Calculated properties

* vanadium trialuminide (Al3V) [I4/mmm], Cl-on-Al substitution, Al 2b site, D0_22 structure: PBEsol (remark: not checked against measurements; it's magnetic in only some functionals) formation energy relative to that of Cl's most stable site (extreme Al-rich limit, where a native defect costs no energy) 2.30 eV, formation energy relative to that of Cl's most stable site (extreme V-rich limit, where a native defect costs no energy) 0.00 eV, formation energy relative to that of Cl's most stable site (chemical potentials midway between their two extremes) 0.80 eV
* reaction H2* → 2 H* on Al/Ni-terminated NiAl(110) precovered with 7.5 Al(CH3) per nm², in-plane cell area 0.94 nm²: rev-vdW-DF2 (remark: not checked against measurements) reaction energy (each species adsorbed separately) -0.12 eV
* gas-phase reaction CrBr3 → CrBr2 + Br: a collision-limit estimate on r²SCAN-D4//PBE0-D3(BJ) (remark: not checked against measurements) log10 of an upper bound on the high-pressure rate constant in s⁻¹ (200 °C) -11.7, log10 of an upper bound on the high-pressure rate constant in s⁻¹ (300 °C) -6.7, log10 of an upper bound on the high-pressure rate constant in s⁻¹ (400 °C) -3.2
* gas-phase ion-pair formation e⁻ + WMe5 → WMe4⁺ + CH3⁻ + e⁻: r²SCAN-D4//ωB97X-D3(BJ) (remark: not checked against measurements) thermochemical threshold energy at 0 K 8.19 eV
* bare ruthenium(0001), reaction Ru(dmpd)2 → C14H21Ru* + H* (by C-H scission; Ru(dmpd)2 = bis(2,4-dimethylpentadienyl)ruthenium) at a full inhibitor layer of butanethiol (bound by BuSH → C4H9S* + ½ H2; 5.7 per nm²), less one molecule per cell,, A = 1.57 nm² per cell: r²SCAN+rVV10 (remark: not checked against measurements; a product has no bond to the surface, and might desorb) reaction energy (from the separated reactants to the adsorbed products) 0.53 eV
* diamond cubic Si [Fd-3m], Pt on Si's site next to interstitial C, charge +1, spin 1/2, about Cs symmetry, nucleus: Si with 1 C at 1.84 Å, 3 Si at 2.33 to 2.44 Å and 1 Pt at 2.68 Å, 1.84 Å from the atom with the most spin: DD-PBE0 on HSE06 geometries net spin on the atom (in its Voronoi cell) 0.013 electrons
* ordered Hf0.5Zr0.5O2 [Cmmm], Au-on-Hf substitution (Au_Hf), chemical potentials referenced to the elemental phases: HSE06 (remark: a hybrid suits this metal reservoir poorly; not checked against measurements) formation energy with Fermi level in mid gap 11.86 eV, most stable charge with Fermi level in mid gap -1 e, formation energy with Fermi level at valence band top (charge +1) 11.07 eV, formation energy with Fermi level at valence band top (charge -1) 14.52 eV, formation energy with Fermi level at valence band top (charge -2) 17.28 eV, formation energy with Fermi level at valence band top (charge -3) 20.72 eV
* isolated slab with 5 metal-atom layers built from bulk P42/nmc ZrO2 in the (101) orientation, Miller indices referred to a 3.6 × 3.6 × 5.2 Å cell, 1 HF adsorbed per 45 Å² surface cell on each side: r²SCAN+rVV10 (remark: not checked against measurements; sensitive to the arrangement of H) magnitude of the difference between its faces' vacuum levels 0.01 eV, change in ionisation energy from the bare film (from the bulk band edge, mean of both faces) 0.25 eV
* amorphous InGaZnO4 bearing 6.9 OH groups per square nanometer, Zr atom (bonded to 4 N, and to O of the surface) of intact adsorbed Zr(NMe2)4, coverage 0.86 × 10¹⁴ cm⁻²: PBEsol ΔSCF on r²SCAN+rVV10 geometries (remark: not checked against measurements; one small patch, and a learned potential made the glass; the surface is metastable, as it has a lower form; at best metastable, as a reacted form is lower; less sure for a transition metal in a compound) core-level Zr 3d5/2 binding-energy shift (relative to Zr bonded to 4 N in gaseous Zr(NMe2)4) 0.15 eV
* amorphous In-Ga-Zn oxide (In:Ga:Zn = 1:3:2), Zn atom (bonded to 4 O at 1.95 to 2.08 Å), defect-free, quenched sample 3: HSE06 on r²SCAN geometries (remark: such values missed their lab check; a learned potential made the glass) quadrupole coupling C_Q of ⁶⁷Zn 8.8 MHz
* 4H-SiC [P6_3mc], interstitial Ti atom (Ti_i), 4H polytype, charge 0, spin 1, about Cs symmetry, nucleus: C with 4 Si at 1.88 to 1.89 Å, 4.99 Å from the atom with the most spin, mean of 2 alike: r²SCAN on HSE06 geometries (remark: the ground state is unsure) net spin on the atom (in its Voronoi cell) 0.007 electrons
* gas-phase reaction cyclo[C(CH3)(SiH3)CHCHCHCH] → cyclo[CH(CH3)CHCHCHCH] + SiH2: ωB97M(2)//ωB97M-V (remark: the same calculation in ωB97M-V missed its lab check on main-group barriers) activation enthalpy at 298 K (one step) 287.0 kJ/mol
* encounter complex in the gas-phase protolytic reaction of HfF4 with N2H4 yielding Hf(NH2NH)F3 and HF, spin singlet: r²SCAN-D4//ωB97X-D3(BJ) (remark: not checked against measurements) enthalpy at 298 K relative to the separated reactants -105.5 kJ/mol
* Mo [Im-3m], unsupported (100) film with a thickness of 1.1 nm, made, 7-atomic-layer slab, ordered Cl adsorption on the top side at a coverage of 10.1 × 10¹⁴ atoms/cm², conduction along [001] at 300 K: RPBE on rescaled r²SCAN geometries (remark: not checked against measurements; the adsorbed atoms are so close that they probably repel and overlap; for the clean film: functionals differ widely on its moments) ratio to the clean film's ballistic conductance (along the same crystal direction) 0.838
* reaction Mo((CH3)3CNH)((CH3)3CN)(NH3)* → Mo((CH3)3CNH2)((CH3)3CN)(NH2)* on Mo/N-terminated β-Mo2N(001): optB88-vdW//rev-vdW-DF2 (remark: the same calculation in rev-vdW-DF2 missed its lab check; the program warned about an electronic state; further bonds break past the saddle) activation barrier from the adsorbed reactant 1.24 eV
* a-SiCN:H with 39 at.% H (modeled as Si36N22C28H54), reaction Si-N + H2O → Si-OH + H-N of one molecule with one Si-N bond, attack on the Si of one SiN4 unit, at a 1.79 Å bond selected for a low-lying product, leaving N shared by 3 Si at 112° and 127° to that bond: r²SCAN+rVV10 (remark: this method missed its lab check on reaction energies; the glass is a bond-switching model) free energy of reaction (each gas at 1 bar, 25 °C) -1.19 eV, free energy of reaction (each gas at 1 bar, 400 °C) -0.59 eV, free energy of reaction (each gas at 1 bar, 900 °C) 0.16 eV
* Ag [Fm-3m], unsupported (100) film with a thickness of 3.08 nm, made, thickness of 15 atomic planes: RPBE on rescaled r²SCAN geometries (remark: not checked against measurements) excess energy over the bulk crystal (0 K) 0.045 eV/atom, excess energy per nominal surface area (0 K) 0.61 J/m²
* amorphous In-Ga-Zn oxide (In:Ga:Zn = 1:1:2), O atom (neighbours Zn at 1.95 Å (which has 5 O), Zn at 1.99 Å (4 O), In at 2.10 Å (5 O), Zn at 2.12 Å (4 O)), defect-free, quenched sample 3, 1 eV broadening, energy scale calibrated to ZnO's measured peak: r²SCAN with half a core hole (remark: such values missed their lab check; a learned potential made the glass) onset of the O K-edge absorption (where the cross-section reaches 0.25 Mb) 531.72 eV, centroid of the O K-edge absorption (over 528 to 548 eV) 538.68 eV, peak energy of the O K-edge absorption (1st of 2 peaks) 535.8 eV, peak energy of the O K-edge absorption (2nd of 2 peaks) 545.4 eV
* SiH4 adsorbed on Si0.5Ge0.5(100), with OH on each dimer's Si and H on its Ge, on alternate sides of the row, coverage 0.82 per nm², intact: HSE06-D3//r²SCAN+rVV10 (remark: not checked against measurements; one random arrangement of the alloy) adsorption energy (negative if bound) -0.37 eV
* bare copper(111), reaction Hf(OtBu)4 → C16H35HfO4* + H* (by C-H scission; Hf(OtBu)4 = tetrakis(tert-butoxo)hafnium) at a full inhibitor layer of acetic acid (bound by AcOH → C2H3O2* + ½ H2; 6.7 per nm²), less one molecule per cell,, A = 1.48 nm² per cell: r²SCAN+rVV10 (remark: the inhibitors move aside, over an unknown barrier) reacting C-H distance at the transition state 1.86 Å, reacting H-Cu distance at the transition state 1.57 Å, reacting C-Cu distance at the transition state 2.19 Å
* amorphous SiO2 slab bearing 4.1 OH per square nanometer of surface, band of the O-H stretch of hydrogen-bonded OH bonded to Si (the highest in wavenumber of 3 such; one mode per cell) at the reacting site after the step O-H* + SiMe3(NMe2) → O-SiMe2(NMe2)* + CH4, in-plane cell area of 1.5 nm²: rev-vdW-DF2 (remark: such values missed their lab check in r2SCAN+rVV10; one small patch, and a learned potential made the glass; the product may have lower forms) harmonic wavenumber 3255 cm-1
* rupture of the Si–Ge bond of Si(GeH3)(OH)2-GeH3 (a molecular model of SiGe) on water attack assisted by 1,2-diaminoethane in aqueous medium, microsolvated by 3 extra waters, 1 mol/L etchant, associative route: ωB97M-V/C-PCM//B3LYP-D4 (remark: this method missed its lab check; ωB97M-V's barriers for Ge and SiGe are far above those from measured etch rates) Gibbs energy barrier at 25 °C (largest rise from the reactants or any minimum reached first) 32.4 kJ/mol, log10 of the Eyring rate per bond in s⁻¹ (25 °C, 1 mol/L of etchant) 7.1
* gas-phase reaction Sc(Me-amd)3 → Sc(CH3NC(CH3)NCH2)(Me-amd) + HMe-amd, HMe-amd: N,N'-dimethylacetamidine, Me-amd: N,N'-dimethylacetamidinate: rev-vdW-DF2//PBE0-D3(BJ) (remark: not checked against measurements) reaction enthalpy at 298 K 267.5 kJ/mol
* rutile TiO2 with 2 Al for Ti and 1 O vacancy in 8 formula units, lowest arrangement found, (110) film at +2% biaxial strain, space group Cm, the ideal rutile cell's axes a ≤ b: PBEsol (remark: the same calculation in r2SCAN+rVV10 missed its lab check; the cell is polar, so this may be a frozen ferroelectric's response; r2SCAN+rVV10 missed a lab check of how strain shifts anatase's soft mode; undoped rutile TiO2 comes out much too soft) soft-mode frequency along a 129 cm-1, soft-mode frequency along b 129 cm-1, soft-mode frequency along c 144 cm-1, soft-mode share of the ionic permittivity along a 0.10, soft-mode share of the ionic permittivity along b 0.10, soft-mode share of the ionic permittivity along c 0.67